Computed values

We ran r2SCAN with spin–orbit coupling on WMo2MnB4 (Amm2) and found that its μ_orb of W (spins ∥ b) is 0.003 Bohr magnetons and its Mn orbital moment for magnetization along the a axis is 0.027 Bohr magnetons.

We ran DFT (r2SCAN) on LaCoGa2 (Cmmm) and found that its antiferromagnetic ordering temperature is 398 K, its energy width of the spin-wave spectrum is 387 meV and its maximum magnon velocity is 150 km/s.

When LaInO3(010) (orthorhombic perovskite structure) covered by Cu(111) is calculated with r2SCAN+rVV10 with HSE06 band edges, the electron barrier height is 1.90 eV.

We ran DFT (r2SCAN) on AgPN2 (I-42d) and found that its effective mass of the hole polaron is 2.2 m_e.